First-principles data

Within HSE12s+SOC, Ni4AlAs3 (P-6m2) is found to have a calculated electronic band gap of 0.00 eV. Within HSE06, Ta2TiBaO8 (C2/m, No. 12) is found to have a mean distance between the tantalum site and the 4 closest atoms of 1.845 Å. InZn3AgTe5 (P1, No. 1) was studied in r2SCAN0, where its calculated minimum vertical band gap equals 2.641 eV. Within HLE16, Sr2Sn (Fm-3m) (on the lattice of Sr2Ge) is found to have a calculated minimum vertical band gap of 1.078 eV.